crystal & space group & method & remark & mixing energy relative to KVCl₆ and KVBr₆ in the F4̄3m structure [meV per atom] \\
\hline
KVBr₅Cl & Imm2 & PBEsol & doubtful: the cell and its end members may not have kept one structure & -7.889 \\
KVBr4Cl2 & I-4m2 & r²SCANh & doubtful: it includes the strain energy of another functional's geometry & -4.257 \\